DFT-PBE predicts that orthorhombic ScGaO3 [No. 62] has a lattice constant a of 5.370 Å, a lattice constant b of 7.628 Å, a lattice constant c of 5.056 Å, a density of 5.218 g/cm³, a mean distance to the nearest neighbour of 2.002 Å and a shortest distance from Ga to its first shell of neighbours of 1.962 Å. DFT-PBE gives Zr3Se [P6322] a density of states within about 0.2 eV of the Fermi level of 0.688 states/eV per atom.